We ran DFT-PBEsol on Pb$_{5}$GaSTe$_{5}$ [P1] (dopants on nearby sites) and found that its calculated gap between the highest occupied and lowest unoccupied levels is 0.032 eV.